Task: estimate the MACE-MPA-0 (machine-learned potential) result for trigonal LaAlPAs (P3m1).
Answer: volume 28.4 Å³/atom

Q: What does DFT-PBEsol give for Ti4TaC2N3 (R3m)?
A: The volume is 9.8 Å³/atom.

Q: What does DFT-r2SCAN give for cubic Cs2NaMnF6 (Fm-3m)?
A: The density of states within about 0.2 eV of the Fermi level is 0.503 states/eV per atom, the spin polarisation near the Fermi level is 100 % and the largest spin moment on one atom is 3.747 μB.

Task: estimate the GLLB-SC result for CsGeI2Br (Pmmm) (-1% uniaxial strain along [100]).
Answer: theoretical band gap 2.66 eV